Calculated properties

At the RPBE//rev-vdW-DF2 level, the reaction SiI3CH3* → SiI2CH3* + I* on Mo(110) (remark: it probably has a faster way to split; no saddle, as the path falls straight to the products; a reactant or product has no intact minimum; further bonds break past the saddle) shows a top of the proposed energy profile, with the gas-phase reactant as the zero of energy of 0.11 eV.
According to r2SCAN+rVV10//rev-vdW-DF2, the reaction WBr5* → WBr4* + Br* on Si-terminated tetragonal WSi2(112) precovered with 18.5 W per nm² (1.24 nm² cell) (remark: the same calculation in rev-vdW-DF2 missed its lab check on clean surfaces' barriers; the layer is metastable; no saddle, as the path falls straight to the products; a reactant or product has no intact minimum; further bonds break past the saddle) has a top of the proposed energy profile, with the gas-phase reactant as the zero of energy of -10.02 eV.
At the r2SCAN+rVV10//rev-vdW-DF2 level, the reaction AlH3(N(CH3)3)* → AlH3* + N(CH3)3* on Al-terminated γ-TiAl(110) precovered with 3.7 N(CH3)2 per nm² (1.37 nm² cell) (remark: the same calculation in rev-vdW-DF2 missed its lab check on clean surfaces' barriers; the barrier may be far too high, as the path may not begin at the reactant's lowest pose; the layer rearranges into a higher form than its reference, and a lower one may exist; the barrier may be far too high, as the top wasn't joined to the reactant; no saddle, as the path falls straight to the products; the slab's lower magnetic state isn't used) shows a top of the proposed energy profile, with the gas-phase reactant as the zero of energy of -0.94 eV.
According to r2SCAN+rVV10//rev-vdW-DF2, the reaction Rh(MeCp)(chd)* → Rh(chd)* + (MeCp)* on Rh(211) precovered with 1.7 (MeCp) per nm² (1.78 nm² cell, chd: 1,3-cyclohexadiene) (remark: the same calculation in rev-vdW-DF2 missed its lab check on clean surfaces' barriers; the layer has a lower arrangement that the search missed; the barrier may be far too high, as the top wasn't joined to the reactant; no saddle, as the path falls straight to the products; the slab's lower magnetic state isn't used) has a top of the proposed energy profile, with the gas-phase reactant as the zero of energy of -2.77 eV.